First-principles data

At the DFT-r2SCAN level, an O atom (bonded to 2 Ga and 2 Zn; to 1 Ga and 2 Zn without the defect; 2.87 Å from the defect) at an O vacancy with one H 2.9 Å away (charge -1; as H on metal; the missing O was bonded to 2 In and 2 Ga; the metals nearest to the vacant site are Zn at 0.9 Å, In at 2.2 Å, In at 2.4 Å, Ga at 2.6 Å and Zn at 3.4 Å) in amorphous In-Ga-Zn oxide (In:Ga:Zn = 2:3:1) (remark: not checked against measurements; a learned potential made the glass; metals trap two of the electrons, and in HSE06 such forms are almost never as stable as charge +1; without the cell's charged background, about 0.2 eV higher per unit of positive charge; with the core hole its sign may differ) shows an O 1s BE shift (initial state only) vs. mean O BE of the defect-free film of -0.27 eV and a defect-induced initial-state shift in the O 1s binding energy of the same atom of 0.17 eV. At the DFT-r2SCAN level, an O atom (bonded to 1 Ga and 2 Zn; to 1 Ga and 3 Zn without the defect; 2.89 Å from the defect) at interstitial H (charge +1; as a hydroxyl; nearest metals Ga at 2.3 Å, Zn at 2.3 Å, Zn at 2.7 Å, Ga at 2.8 Å and In at 3.0 Å) in InGaZnO$_4$ (amorphous, low density, 5.53 g/cm³) (remark: not checked against measurements; a learned potential made the glass; without the cell's charged background, about 0.2 eV higher per unit of positive charge; with the core hole its sign may differ) shows an O 1s BE shift (initial state only) vs. mean O BE of the defect-free film of -0.08 eV and a defect-induced initial-state shift in the O 1s binding energy of the same atom of -0.04 eV. According to DFT-r2SCAN, an O atom (bonded to 2 In and 1 Zn; 3.49 Å from the defect) at an O vacancy (charge 0; the missing O was bonded to 2 In and 1 Ga; nearest metals Zn at 1.5 Å, Ga at 1.8 Å, In at 2.2 Å, In at 2.4 Å and In at 3.7 Å) in a-InGaZnO (In:Ga:Zn = 1:2:1) (remark: not checked against measurements; a learned potential made the glass; with the core hole its sign may differ) has an O 1s BE shift (initial state only) vs. mean O BE of the defect-free film of -0.35 eV and a defect-induced initial-state shift in the O 1s binding energy of the same atom of 0.24 eV. At the DFT-r2SCAN level, an O atom (bonded to 3 Ga; 3.95 Å from the defect) at interstitial H (charge +1; as a hydroxyl; nearest metals Ga at 2.4 Å, Ga at 2.4 Å, Ga at 2.8 Å, Ga at 3.0 Å and Ga at 3.1 Å) in amorphous Ga-Zn-O with Ga:Zn = 5:1 (remark: not checked against measurements; a learned potential made the glass; without the cell's charged background, about 0.2 eV higher per unit of positive charge; with the core hole its sign may differ) shows an O 1s BE shift (initial state only) vs. mean O BE of the defect-free film of 0.14 eV and a defect-induced initial-state shift in the O 1s binding energy of the same atom of 0.31 eV. At the DFT-r2SCAN level, an O atom (bonded to 4 In; 3.53 Å from the defect) at an O vacancy (charge 0; the missing O was bonded to 2 In and 1 Ga; nearest metals In at 1.7 Å, In at 1.9 Å, Ga at 2.6 Å, Ga at 3.1 Å and Ga at 3.4 Å) in a-InGaZnO (In:Ga:Zn = 3:2:1) (remark: not checked against measurements; a learned potential made the glass; with the core hole its sign may differ) shows an O 1s BE shift (initial state only) vs. mean O BE of the defect-free film of -0.26 eV and a defect-induced initial-state shift in the O 1s binding energy of the same atom of -0.25 eV. At the DFT-r2SCAN level, an O atom (bonded to 3 Ga; 3.41 Å from the defect) at interstitial H (charge +1; as a hydroxyl; nearest metals Ga at 2.4 Å, In at 2.6 Å, Ga at 3.1 Å, Ga at 3.2 Å and In at 3.2 Å) in amorphous In-Ga-O with In:Ga = 1:2 (remark: not checked against measurements; a learned potential made the glass; includes a lasting rearrangement of the glass; without the cell's charged background, about 0.2 eV higher per unit of positive charge; with the core hole its sign may differ) shows an O 1s BE shift (initial state only) vs. mean O BE of the defect-free film of 0.27 eV and a defect-induced initial-state shift in the O 1s binding energy of the same atom of -0.51 eV. According to DFT-r2SCAN, an O atom (bonded to 1 Ga and 2 Zn; 2.87 Å from the defect) at an O vacancy holding two H (charge 0; as two H on metals; the missing O was bonded to 2 Ga and 1 Zn; nearest metals Zn at 1.7 Å, Ga at 2.3 Å, Ga at 2.3 Å, Zn at 3.4 Å and Ga at 3.4 Å) in amorphous Ga-Zn oxide (Ga:Zn = 1:2) (remark: not checked against measurements; a learned potential made the glass; with the core hole its sign may differ) has an O 1s BE shift (initial state only) vs. mean O BE of the defect-free film of 0.22 eV and a defect-induced initial-state shift in the O 1s binding energy of the same atom of 0.14 eV. According to DFT-r2SCAN, an O atom (bonded to 3 Ga; 3.42 Å from the defect) at interstitial H (charge -1; as a hydroxyl; nearest metals Ga at 2.3 Å, Ga at 2.5 Å, Ga at 2.6 Å, Ga at 2.7 Å and Ga at 2.9 Å) in amorphous In-Ga oxide (In:Ga = 1:5) (remark: not checked against measurements; a learned potential made the glass; metals trap two of the electrons, and in HSE06 such forms are almost never as stable as charge +1; includes a lasting rearrangement of the glass; without the cell's charged background, about 0.2 eV higher per unit of positive charge; with the core hole its sign may differ) has an O 1s BE shift (initial state only) vs. mean O BE of the defect-free film of -0.20 eV and a defect-induced initial-state shift in the O 1s binding energy of the same atom of -0.14 eV. At the DFT-r2SCAN level, an O atom (bonded to 2 Ga and 1 Zn; 2.61 Å from the defect) at an O vacancy holding one H (charge +1; as H on metal; the missing O was bonded to 1 Ga and 3 Zn; nearest metals Zn at 2.0 Å, Zn at 2.0 Å, Ga at 2.1 Å, Zn at 2.1 Å and Ga at 3.2 Å) in amorphous Ga-Zn-O with Ga:Zn = 1:1 (remark: not checked against measurements; a learned potential made the glass; without the cell's charged background, about 0.2 eV higher per unit of positive charge; with the core hole its sign may differ) shows an O 1s BE shift (initial state only) vs. mean O BE of the defect-free film of 0.14 eV and a defect-induced initial-state shift in the O 1s binding energy of the same atom of -0.05 eV. At the DFT-r2SCAN level, an O atom (bonded to 4 Zn; 2.94 Å from the defect) at interstitial H (charge -1; as H on metal; nearest metals Zn at 1.7 Å, Zn at 1.7 Å, Ga at 2.9 Å, Zn at 3.1 Å and Ga at 3.4 Å) in a-InGaZnO (In:Ga:Zn = 1:3:6) (remark: not checked against measurements; a learned potential made the glass; usually not the lowest form at this charge; without the cell's charged background, about 0.2 eV higher per unit of positive charge; with the core hole its sign may differ) shows an O 1s BE shift (initial state only) vs. mean O BE of the defect-free film of -0.30 eV and a defect-induced initial-state shift in the O 1s binding energy of the same atom of 0.07 eV. According to DFT-r2SCAN, an O atom (neighbours Ga at 1.84 Å (which has 4 O), Ga at 1.90 Å (5 O), In at 2.11 Å (5 O); 2.9 Å from the defect) at an O vacancy (charge +2; the missing O was bonded to 2 Ga and 1 Zn; nearest metals Ga at 1.9 Å, Zn at 2.6 Å, Ga at 2.6 Å, Ga at 3.3 Å and Zn at 3.4 Å) in a-InGaZnO (In:Ga:Zn = 1:3:2) (remark: not checked against measurements; a learned potential made the glass; without the cell's charged background, about 0.2 eV higher per unit of positive charge; with the core hole its sign may differ) has an O 1s BE shift (initial state only) vs. mean O BE of the defect-free film of 0.10 eV and a defect-induced initial-state shift in the O 1s binding energy of the same atom of -0.42 eV. At the DFT-r2SCAN level, an O atom (bonded to 1 In and 2 Zn; to 2 In and 2 Zn without the defect; 1.58 Å from the defect) at interstitial H (charge +1; as a hydroxyl; nearest metals Zn at 2.3 Å, Zn at 2.4 Å, In at 2.5 Å, In at 2.7 Å and Zn at 2.9 Å) in amorphous In-Zn-O with In:Zn = 1:5 (remark: not checked against measurements; a learned potential made the glass; without the cell's charged background, about 0.2 eV higher per unit of positive charge; with the core hole its sign may differ) shows an O 1s BE shift (initial state only) vs. mean O BE of the defect-free film of -0.04 eV and a defect-induced initial-state shift in the O 1s binding energy of the same atom of 0.13 eV. At the DFT-r2SCAN level, an O atom (bonded to 3 Ga; 2.72 Å from the defect) at an O vacancy holding one H (charge -1; as H on metal; the missing O was bonded to 3 Ga; nearest metals Ga at 1.7 Å, Ga at 1.9 Å, Ga at 2.1 Å, Ga at 3.1 Å and Ga at 3.3 Å) in Ga$_2$O$_3$ in the amorphous state (remark: not checked against measurements; a learned potential made the glass; metals trap two of the electrons; includes a lasting rearrangement of the glass; without the cell's charged background, about 0.2 eV higher per unit of positive charge; with the core hole its sign may differ) shows an O 1s BE shift (initial state only) vs. mean O BE of the defect-free film of 0.22 eV and a defect-induced initial-state shift in the O 1s binding energy of the same atom of -0.17 eV. According to DFT-r2SCAN, an O atom (bonded to 3 Ga; 3.40 Å from the defect) at an O vacancy holding one H (charge -1; as H on metal; the missing O was bonded to 3 Ga and 1 Zn; nearest metals Ga at 1.5 Å, Ga at 1.8 Å, Zn at 2.2 Å, Ga at 2.4 Å and Zn at 3.4 Å) in amorphous In-Ga-Zn oxide (In:Ga:Zn = 1:4:1) (remark: not checked against measurements; a learned potential made the glass; it may ionize in a larger cell; metals trap two of the electrons, and in HSE06 such forms are almost never as stable as charge +1; without the cell's charged background, about 0.2 eV higher per unit of positive charge; with the core hole its sign may differ) has an O 1s BE shift (initial state only) vs. mean O BE of the defect-free film of -0.36 eV and a defect-induced initial-state shift in the O 1s binding energy of the same atom of -0.06 eV. At the DFT-r2SCAN level, an O atom (bonded to 1 Ga and 2 Zn; 3.74 Å from the defect) at an O vacancy (charge 0; the missing O was bonded to 2 Ga and 1 Zn; nearest metals Ga at 1.5 Å, Ga at 1.6 Å, Zn at 1.6 Å, Zn at 3.7 Å and Ga at 3.8 Å) in amorphous Ga-Zn-O with Ga:Zn = 2:1 (remark: not checked against measurements; a learned potential made the glass; with the core hole its sign may differ) shows an O 1s BE shift (initial state only) vs. mean O BE of the defect-free film of -0.22 eV and a defect-induced initial-state shift in the O 1s binding energy of the same atom of 0.02 eV. At the DFT-r2SCAN level, an O atom (bonded to 1 In and 2 Ga; to 1 In, 1 Ga and 1 Zn without the defect; 2.48 Å from the defect) at interstitial H (charge -1; as H on metal; nearest metals Zn at 1.6 Å, In at 1.9 Å, Ga at 2.5 Å, Ga at 3.0 Å and Ga at 3.4 Å) in a-InGaZnO (In:Ga:Zn = 1:1:2) (remark: not checked against measurements; a learned potential made the glass; usually not the lowest form at this charge; includes a lasting rearrangement of the glass; without the cell's charged background, about 0.2 eV higher per unit of positive charge; with the core hole its sign may differ) shows an O 1s BE shift (initial state only) vs. mean O BE of the defect-free film of -0.22 eV and a defect-induced initial-state shift in the O 1s binding energy of the same atom of -0.12 eV.